Simulation summary

Formula  Symmetry  System  Method  Electron affinity [eV]
hafnium germanate  #113  (100) slab, 9.2 Å thick film  TASK  2.8
RbTlS  #12  (110) slab, 16.8 Å thick film  DFT (LDA)  2.3
NaRuPb2O6  #14  (001) slab, 4.0 Å thick film  hybrid DFT (HSE06)  4.5
barium hexafluorotitanate  -  (11-20)-oriented film, thickness of about 7 Å, with substitution of the outermost F by Cl  hybrid DFT (HSE06)  4.8